r2SCAN meta-GGA predicts that CoGa2 (Fddd) has a volumetric mass density of 8.31 g/cm³, an energy relative to the most stable decomposition products of 159 meV/atom, a cohesion energy of 3.51 eV/atom and an electronic density of states at the Fermi level N(EF) of 0.15 per eV per atom.
r2SCAN meta-GGA gives RbLiO(001) surface (Pnma) a VBM depth below vacuum (semi-local functional) of 1.96 eV and a semilocal EA of -1.00 eV.